r2SCAN predicts that orthorhombic Ta3O7F (Cmm2) (temperature: 300) has a lattice thermal conductivity κL in the c direction at 300 K from the phonon BTE with the r2SCAN functional of 12.73 W/(m K).
r2SCAN predicts that orthorhombic ordered Mg0.75Cd0.25Se (Pmn2_1) has a rigidity modulus of 17 GPa and a tensile modulus of 45 GPa.
r²SCAN with independent particles and HSE06's gap predicts that tetragonal Al2GeS (I-42d) (gap: HSE06, wavelength: 589, thickness: 500) has a spread of the absorption onset energy E_onset between polarisations of 0.20 eV, an α(589 nm) of 0.00 per μm, a theoretical maximum solar cell efficiency for a film 500 nm thick of 11.2 % and an IPA optical dielectric constant of 8.68.
r²SCAN+U with the gap of HSE06, with independent particles gives wolframite nickel tungstate an imaginary part of the film's refractive index at 365 nm of 0.00 and an optical constant n of the film at a wavelength of 365 nm of 2.57.
DD-r²SCANH with spin-orbit coupling predicts that BaZr(BO3)2 (R-3c) has a DD-r²SCANH Eg(min. direct) − Eg(fundamental) of 0.00 eV.
r2SCAN predicts that triclinic chromium oxide (Cr6O11) (P-1) has a calculated bandgap energy of 0.00 eV.
r2SCAN gives the (110) facet of monoclinic barium bismuth tantalum oxide (Ba2BiTaO6) (C2/m) (remark: perhaps lowered by a distortion) a surface energy σ of 0.65 J m-2.
r2SCAN predicts that orthorhombic scandium ruthenium boride (ScRu2B3) (Cmcm) has a rigidity modulus of 156 GPa and a tensile modulus of 390 GPa.